Calculated properties

| Crystal | Space group | Case | Method | Remark | Result |
|---|---|---|---|---|---|
| Ru2Ba3O7 | #139 | +2% uniaxial strain along [001], other dimensions held | PBEsol | doubtful | net magnetization 0.2 Bohr magnetons per atom |
| CdHg2Zn3Se6 | Cm | - | PBEsol | - | mean Se-site bond distance (CN = 4) 2.551 Å |